cubic perovskite MnRbF₃ by LAK => calculated bandgap 3.80 eV
HfP2S6 [Fdd2], -0.5% biaxial strain in the (001) plane by HSE06@PBE => calculated bandgap 3.45 eV